r2SCAN+D4 run on Br1 Cl7 P2 (space group #8) finished: V/N = 30.5 Å3/atom
HSE06 run on Cu3 H6 Ir1 (space group #163) finished: theoretical bandgap energy = 0.57 eV